With HSE06 hybrid DFT, we obtain for a Ga vacancy near the interface of Al2O3 on GaN(0001) (interface 1: Ga-polar GaN(0001) against Al2O3, site 3.4 Å into GaN with 4 N neighbours) (remark: one site in one model; the defect moves or rebonds away from this site; includes a wider rearrangement of the stack; not converged with the cell's size; this method missed its lab check) an ε_vert(+3→+2) − E_VBM(GaN) of 2.20 eV, a lattice relaxation energy following the vertical +3 → +2 transition of 0.84 eV, an ε_vert(+2→+3) − E_VBM(GaN) of 0.50 eV, a lattice relaxation energy following the vertical +2 → +3 transition of 0.86 eV and a mass-weighted distortion ΔQ (+3/+2) of 1.8 amu^½ Å.